Computed values

Q: What does r2SCAN meta-GGA give for intermetallic Ca4Mg6Zn3In in P1, No. 1?
A: The theoretical electronic band gap is 0.0 eV.

Task: estimate the HISS result for a (010) slab of tantalum molybdenum silicide TaMoSi in Ima2, No. 46 (6.0 Å film).
Answer: theoretical electronic band gap 0.0 eV

Task: estimate the DFT (PBEsol) result for intermetallic Cr3Pt3Au2 in Cmmm, No. 65 (remark: not the ground state).
Answer: bulk modulus B 171 GPa

Q: What does r2SCAN meta-GGA give for La substituting for W in δ-WN in P-6m2 (5.56% La)?
A: The unit-cell edge length a is 2.891 Å, the unit cell dimension c is 3.041 Å, the average of the 6 shortest interatomic distances from the doping site is 2.469 Å and the atomic volume change ΔΩ/Ω0 is 8.035 %.

Task: estimate the HISS result for Co_Ni in intermetallic Hf3Fe2Ni in P4/mmm, No. 123 (1 in 4).
Answer: density of states N(E) averaged over approximately EF ± 0.4 eV 0.404 states/eV per atom

Q: What does DFT (PBEsol) give for Nb_Si in β-cristobalite SiO2 in I-42d, No. 122 (1 in 16)?
A: The M_tot per cell is 1 Bohr magnetons.

Q: What does HSE06 hybrid DFT give for a (001) slab of ordered Hf0.5Zr0.5N in Pmmn, No. 59 (16.3 Å film)?
A: The E_vac − EF is 3.6 eV.

Task: estimate the DFT (PBEsol) result for Pb substituting for P (site 1 of 5) in BeP2 in C2/c (1 in 16) (remark: doubtful).
Answer: M_tot per cell 0.091 Bohr magnetons and largest local magnetic moment (spin contribution) 0.010 Bohr magnetons

Task: estimate the EAM (force field) result for Ti4PdCo in P2/m.
Answer: average volume per atom 16 A^3/atom

Task: estimate the HSE03 result for a (110) slab of intermetallic Mg3La4Co2 in P2/m, No. 10 (9.9 Å film).
Answer: theoretical electronic band gap 0.0 eV

Q: What does vdW-DF2 give for a neutral Cl vacancy in PbFCl-type CaHCl in P4/nmm (48-atom cell, from the pure elements) (remark: doubtful: it includes the strain energy of another functional's geometry)?
A: The formation enthalpy is 4.6 eV.

Q: What does r2SCAN meta-GGA give for a (110) slab of L21 TaNi2Ga (6.3 Å film)?
A: The mean NN distance is 2.498 Å, the vertical distance between the film's topmost and bottommost nuclei is 4.190 Å and the minimum atomic pair distance r_min is 2.463 Å.